DFT results

Q: What does r2SCAN meta-GGA give for ZrO₂ (space group Pca2₁, No. 29)?
A: The ΔE vs. fluorite phase is -39.40 meV atom⁻¹.

Q: What does DFT (PBEsol) give for rutile HfO₂ (space group P4₂/mnm, No. 136) (remark: doubtful: it includes the strain energy of another functional's geometry)?
A: The ΔE vs. fluorite phase is -13.30 meV atom⁻¹.